compound & symmetry & method & result \\
\hline
orthorhombic Zn$_{3}$Si & No. 25 & DFT-PBEsol & lowest optical phonon at the zone centre (negative if imaginary) 19.97 cm⁻¹ \\
tetragonal Cs$_{2}$CaCl$_{4}$ & No. 139 & optB88-vdW & volume 34.8 Å³/atom \\